According to r2SCAN, Ni6BiSb5 (P-62m) has a density of 9.26 g/cm³, an energy above competing phases of 9 meV/atom, a cohesive energy of 3.78 eV/atom and a states at Fermi level of 0.48 per eV per atom.
According to a search for surface states (r²SCAN+rVV10), AlHg<sub>2</sub>CuTe<sub>4</sub> (Pmn2<sub>1</sub>) (remark: may differ on a face or cut of like energy; a narrow gap among heavy atoms, without spin-orbit coupling) has a calculated semilocal surface band gap of 0.52 eV.
At the HSE06 level, Mn<sub>16</sub>TeS<sub>15</sub> (I-43m) shows a volume of 22.7 Å³/atom.
At the r2SCAN level, Ni<sub>5</sub>As<sub>4</sub>Te<sub>2</sub> (P-3m1) shows a volume of 17.2 Å³/atom.
According to r2SCAN, Zr<sub>2</sub>Sc<sub>2</sub>GeS<sub>8</sub> (C2/m) has an elongation of the equilibrium shape of 1.03, a flatness of the equilibrium shape of 6.04, a share of the equilibrium shape on its main form of face of 75 %, a mean surface energy of the equilibrium shape of 0.18 J/m², a formation energy of a 5 nm particle of -1.618 eV per atom and a sphericity of the equilibrium shape of 0.55.
At the the study of doping limits (r²SCAN, against HSE06's band edges) level, CdSb2O6 (P-31m) shows a p-type doping limit above the valence-band top of 1.66 eV and a n-type doping limit below the conduction-band bottom of -1.17 eV.
At the r2SCAN level, Hf<sub>3</sub>Y<sub>2</sub>BaTe<sub>3</sub> (I4/mmm) shows a shear modulus of 28 GPa and a Young's modulus of 72 GPa.
According to r2SCAN, LaSi2 (P6/mmm) has a volume of 21.7 Å³/atom.
At the HSE06 level, In<sub>2</sub>LiK<sub>5</sub>NHS<sub>5</sub> (Cc) shows a calculated band gap of 3.14 eV.
According to r2SCAN, niobium-germanium (P1) has a formation energy of -0.31 eV/atom.
At the r2SCAN level, Ti4Pt2C3 (P-3m1) shows a formation energy of -0.91 eV/atom.
At the r2SCAN level, Cr<sub>4</sub>Ag<sub>3</sub>S<sub>8</sub> (R3m) shows a density of 4.61 g/cm³, an energy above competing phases of 34 meV/atom, a cohesive energy of 3.81 eV/atom and a states at Fermi level of 0.36 per eV per atom.
At the r²SCAN+rVV10 level, titanium(IV) sulfide (Pnma) shows a mean surface energy of the equilibrium shape of 0.39 J/m², a share of the equilibrium shape on its main form of face of 58 %, a flatness of the equilibrium shape of 2.65, an elongation of the equilibrium shape of 1.24, a sphericity of the equilibrium shape of 0.73 and a formation energy of a 5 nm particle of -1.432 eV per atom.
According to a hydrogen-like model (on r²SCAN+rVV10's band mass), Cu vacancy in Cu4Ga3AlTe8 (P-4) (remark: a hydrogen-like estimate) has a defect's acceptor level, above the valence-band top of 0.03 eV and a defect's deepest level, from the nearer band edge of 0.03 eV.
At the r2SCAN level, a (11-20) slab of Ga<sub>3</sub>Ni<sub>2</sub> (P-3m1) (non-spin-polarized) shows a surface energy of 1.41 J/m2.
According to r2SCAN, AgZn<sub>2</sub>As<sub>2</sub>O<sub>8</sub> (P-1) has a largest atomic moment of 0.47 μB, a magnetisation of 0.00 T and a lead of parallel spins over the best other order of -5 meV per magnetic atom.
According to HSE06, Ca<sub>6</sub>Ge<sub>8</sub>SbO<sub>24</sub> (P1) has a net magnetic moment of 0.00 μB/atom.
According to r2SCAN, a (201) slab of Zr<sub>2</sub>HfP (P4<sub>2</sub>/n) has a surface energy of 2.00 J/m2.
At the HSE06 level, MoTeO6 (P-1) shows a calculated band gap of 3.15 eV.
According to HSE06, La<sub>2</sub>C<sub>3</sub>N<sub>6</sub> (R-3c) has a calculated band gap of 4.94 eV.
According to r²SCAN+rVV10, chalcopyrite lithium indium telluride has a calculated band gap of 1.93 eV. When it is measured, the band gap is 1.46 eV (chalcopyrite).
At the r²SCAN+rVV10 level, Th11O12Te10 (I4/mmm) shows a density of 9.57 g/cm³, an energy above competing phases of 6 meV/atom and a cohesive energy of 6.96 eV/atom.
At the r²SCAN+U level, a neutral missing oxygen atom in NiGeO<sub>6</sub>H<sub>6</sub> (R-3) (oxygen-rich environment) shows a formation energy of 3.97 eV.
According to r2SCAN, a (100) slab of IrOsSiP<sub>7</sub> (P2<sub>1</sub>) has an ionization energy of 5.49 eV.